Al-doped rutile TiO2 with 1 Al replacing Ti and 1 interstitial H per 8 formula units, (101) film strained to lattice-match MoO2, minimum-energy configuration among those sampled, P1 space group, ideal rutile coordinate system / PBEsol (remark: the same calculation in r2SCAN+rVV10 missed its lab check; for one orientation of the dopants; the cell is polar, so this may be a frozen ferroelectric's response; r2SCAN+rVV10 missed a lab check of how strain shifts anatase's soft mode; undoped rutile TiO2 comes out much too soft) / soft-mode frequency along a: 63 cm-1 / soft-mode frequency along b: 63 cm-1 / soft-mode frequency along c: 63 cm-1 / soft-mode share of the ionic permittivity along a: 0.28 / soft-mode share of the ionic permittivity along b: 0.26 / soft-mode share of the ionic permittivity along c: 0.13
12-formula-unit anatase TiO2 cell containing 2 Y_Ti and 1 oxygen vacancy (V_O), relaxed to zero stress, lowest-energy configuration sampled, SG P1, axes as in ideal anatase, a ≤ b / LDA (remark: the same calculation in r2SCAN+rVV10 missed its lab check; the cell is polar, so this may be a frozen ferroelectric's response) / soft-mode frequency along a: 272 cm-1 / soft-mode frequency along b: 90 cm-1 / soft-mode frequency along c: 373 cm-1 / soft-mode share of the ionic permittivity along a: 0.12 / soft-mode share of the ionic permittivity along b: 0.22 / soft-mode share of the ionic permittivity along c: 0.10
rutile-type TiO2, (111) epi film, biaxial strain -2%, SG C2/m, ideal rutile axes a ≤ b / LDA (remark: the same calculation in r2SCAN+rVV10 missed its lab check; functionals disagree on whether it's polar; r2SCAN+rVV10 missed a lab check of how strain shifts anatase's soft mode; undoped rutile TiO2 comes out much too soft) / soft-mode frequency along a: 72 cm-1 / soft-mode frequency along b: 72 cm-1 / soft-mode frequency along c: 72 cm-1 / soft-mode share of the ionic permittivity along a: 0.47 / soft-mode share of the ionic permittivity along b: 0.47 / soft-mode share of the ionic permittivity along c: 0.47
BaSnO3 perovskite, biaxially strained (001) film, ε = -1%, space group P4/mmm, pseudo-cubic frame with a ≤ b / r2SCAN+rVV10 (remark: this method missed its lab check; functionals give different space groups; r2SCAN+rVV10 missed a lab check of how strain shifts anatase's soft mode) / soft-mode frequency along a: 140 cm-1 / soft-mode frequency along b: 140 cm-1 / soft-mode frequency along c: 139 cm-1 / soft-mode share of the ionic permittivity along a: 0.30 / soft-mode share of the ionic permittivity along b: 0.30 / soft-mode share of the ionic permittivity along c: 0.29
anatase TiO2 with 1 Y for Ti and 1 interstitial H in 8 formula units, lowest arrangement found, stress-free, space group P1, the ideal anatase cell's axes a ≤ b / LDA (remark: the same calculation in r2SCAN+rVV10 missed its lab check; the cell is polar, so this may be a frozen ferroelectric's response) / soft-mode frequency along a: 270 cm-1 / soft-mode frequency along b: 127 cm-1 / soft-mode frequency along c: 358 cm-1 / soft-mode share of the ionic permittivity along a: 0.28 / soft-mode share of the ionic permittivity along b: 0.22 / soft-mode share of the ionic permittivity along c: 0.22
perovskite SrHfO3 supercell of 8 formula units with 1 Hf replaced by Y and another 1 by Ta, lowest-energy configuration found, zero stress, space group P-1, pseudocubic axes with a ≤ b ≤ c / PBEsol (remark: the same calculation in r2SCAN+rVV10 missed its lab check) / soft-mode frequency along a: 122 cm-1 / soft-mode frequency along b: 134 cm-1 / soft-mode frequency along c: 205 cm-1 / soft-mode share of the ionic permittivity along a: 0.14 / soft-mode share of the ionic permittivity along b: 0.10 / soft-mode share of the ionic permittivity along c: 0.10
Ge-doped rutile TiO2 (1 Ge replacing Ti in 16 formula units), stress-free, space group Fmmm, the ideal rutile cell's axes a ≤ b / PBEsol (remark: the same calculation in r2SCAN+rVV10 missed its lab check; undoped rutile TiO2 comes out much too soft) / soft-mode frequency along a: 60 cm-1 / soft-mode frequency along b: 60 cm-1 / soft-mode frequency along c: 49 cm-1 / soft-mode share of the ionic permittivity along a: 0.10 / soft-mode share of the ionic permittivity along b: 0.10 / soft-mode share of the ionic permittivity along c: 0.70
SrZrO3 perovskite, biaxially strained (001) film, ε = -1%, space group P21/m, pseudo-cubic frame with a ≤ b / LDA (remark: the same calculation in r2SCAN+rVV10 missed its lab check; r2SCAN+rVV10 missed a lab check of how strain shifts anatase's soft mode) / soft-mode frequency along a: 158 cm-1 / soft-mode frequency along b: 124 cm-1 / soft-mode frequency along c: 158 cm-1 / soft-mode share of the ionic permittivity along a: 0.16 / soft-mode share of the ionic permittivity along b: 0.31 / soft-mode share of the ionic permittivity along c: 0.13
DyAlO3 perovskite, Pnma phase, no external stress, a ≤ b ≤ c in pseudocubic notation / r2SCAN+rVV10 (remark: this method missed its lab check) / soft-mode frequency along a: 211 cm-1 / soft-mode frequency along b: 216 cm-1 / soft-mode frequency along c: 216 cm-1 / soft-mode share of the ionic permittivity along a: 0.64 / soft-mode share of the ionic permittivity along b: 0.32 / soft-mode share of the ionic permittivity along c: 0.32
perovskite SrTiO3 with 1 W for Ti and 1 Sr vacancy in 4 formula units, lowest arrangement found, stress-free, space group P1, pseudocubic axes a ≤ b ≤ c / LDA (remark: the same calculation in r2SCAN+rVV10 missed its lab check; the cell is polar, so this may be a frozen ferroelectric's response; omits the quantum motion that keeps real SrTiO3 non-polar) / soft-mode frequency along a: 78 cm-1 / soft-mode frequency along b: 55 cm-1 / soft-mode frequency along c: 128 cm-1 / soft-mode share of the ionic permittivity along a: 0.17 / soft-mode share of the ionic permittivity along b: 0.15 / soft-mode share of the ionic permittivity along c: 0.13
BaTiO3 (perovskite, 8 f.u. cell, 2 Zr in place of Ti), stress-free SQS, one configuration, sp. gr. Cm, pseudocubic c ≥ b ≥ a / r2SCAN+rVV10 (remark: this method missed its lab check; the cell is polar, so this may be a frozen ferroelectric's response) / soft-mode frequency along a: 165 cm-1 / soft-mode frequency along b: 165 cm-1 / soft-mode frequency along c: 166 cm-1 / soft-mode share of the ionic permittivity along a: 0.11 / soft-mode share of the ionic permittivity along b: 0.11 / soft-mode share of the ionic permittivity along c: 0.21
perovskite SrTiO3 supercell of 4 formula units with 2 Ti replaced by Er and 1 O removed, min-energy config. found, stress = 0, SG Pm, axes apc ≤ bpc ≤ cpc / r2SCAN+rVV10 (remark: this method missed its lab check; omits the quantum motion that keeps real SrTiO3 non-polar) / soft-mode frequency along a: 148 cm-1 / soft-mode frequency along b: 197 cm-1 / soft-mode frequency along c: 135 cm-1 / soft-mode share of the ionic permittivity along a: 0.11 / soft-mode share of the ionic permittivity along b: 0.18 / soft-mode share of the ionic permittivity along c: 0.13